Simulation summary

Task: estimate the r²SCAN result for O_i near the a-Al2O3/a-In3GaZn2O8 interface (6.2 Å into amorphous In3GaZn2O8 from interface 2, bonded to 1 In + 2 O at charge +2 and to 2 In + 1 Zn at charge -2) (remark: one site in one model; a metastable level in HSE06; the glass itself may hold the carrier; the defect moves or rebonds away from this site; its depth differs with its charge; the same calculation in HSE06 missed its lab check).
Answer: (0/-1) charge transition level above the VBM of amorphous In3GaZn2O8 0.80 eV

Q: What does HSE give for interstitial O near the interface of amorphous HfO2 on amorphous In3GaZn2O8 (5.9 Å into the amorphous HfO2 from interface 1, bonded to 2 Hf + 1 O at charge +2, bonded to 3 Hf at charge -2) (remark: one site in one model; includes a wider rearrangement of the stack; the defect moves or rebonds away from this site; not converged with the cell's size; its depth differs with its charge; this method missed its lab check)?
A: The (0/-2) charge transition level above the VBM of amorphous In3GaZn2O8 is 1.47 eV and the (0/-2) charge transition level below the CBM of amorphous In3GaZn2O8 is 0.79 eV.